DFT results

At the PET-MAD-S 1.6 (machine-learned potential) level, the (0 0 1) face of Po1 Se3 in Im-3m (14.7 Å thick) shows a surface energy per unit area of 0.14 J/m2. According to PBEsol+DMFT, Ge6 Nb1 Ti2 in C222 has a largest long-lived d-shell local moment in the paramagnetic state of 0.087 μB, a maximum short-time (τ = 0) d-shell moment of 1.729 μB and a quasi-particle mass in units of the bare band mass of 1.103. At the HSE06 level, Li_Pb (site 3 of 4) in ordered PbS0.75Se0.125Te0.125 in P2/m (substitution level 1/16) shows a calculated largest spacing between adjacent energy levels near the Fermi level of 0.575 eV and a calculated HOMO-LUMO gap of 0.000 eV. According to HSE06, a neutral Sc vacancy (next to 1 Ga, 7 Ru and 6 Sc) in Sc4Ru3Ga in R-3m (32-atom cell, from the pure elements) (remark: doubtful: it includes the strain energy of another functional's geometry) has a defect formation enthalpy ΔH_f of 2.64 eV. At the HSE12s level, Sn_Zr in Ag3 S8 Zr3 in R-3m (substitution level 1/6) (remark: doubtful: the cells may differ in a second way, such as a distortion that only some of them made, so their differences needn't come from the stated change) shows a density of electronic states g(E) within roughly 0.4 eV on either side of the Fermi level of 0.186 states/eV per atom. According to r2SCAN, neutral Pb_Se (next to 6 Pb) in Pb4 S3 Se2 Sn1 in Imm2 (30-atom supercell) has an average outward displacement of the defect's nearest neighbors of 0.054 angstrom and a largest displacement magnitude among host-lattice atoms of 0.140 angstrom. At the HSE06 level, the (1 1 0) face of ordered Hf0.5Ti0.5Ag in P4mm (7.1 Å thick) shows a work function Φ of 4.31 eV. According to r2SCAN, the (11-20) surface of Ta2MoN3 in P-6m2 (8.7 Å film) has a surface energy per unit area of 2.66 J/m2. At the PBEsol level, Te_I in Cd2 I1 P3 in C2/c (substitution level 1/6) shows an energy of substitution of 1.38 eV. At the LAK level, a neutral Te vacancy in ZrNbSe2Te2 in P2/m (24-atom cell, from the pure elements) (remark: doubtful: it includes the strain energy of another functional's geometry) shows a defect formation enthalpy ΔH_f of 1.56 eV. According to r2SCAN+D3(BJ), the (11-20) face of Lu1 O2 Rb1 in P63/mmc (8.5 Å thick) has an EA of 0.84 eV. At the HISS level, O4 Sb1 Sc1 in P21/c shows a calculated minimum direct band gap of 5.191 eV. According to PBEsol, neutral V_Cd (site 4 of 4) in ordered Mg0.125Cd0.5Hg0.375S in P3m1 (48-atom supercell) (remark: doubtful: the moment doesn't fit the electron count, so bands are partly filled on this k-mesh) has a net spin magnetisation per cell of 0.928 μB and a maximum site-projected spin moment of 0.156 μB. According to r2SCAN, W_Nb in delta′-NbN (substitution level 1/18) has an energy of substitution of 2.14 eV. According to LDA, a sheet of C2 Mn1 O6 in R-3 (layer count 4) has a maximum site-projected spin moment of 2.689 μB. At the HSE06 level, a neutral F interstitial in Ca2CrPO7 in Cm (33-atom cell) shows a calculated HOMO-LUMO gap of 1.214 eV, a net spin magnetisation per cell of 2 μB and a maximum site-projected spin moment of 0.967 μB.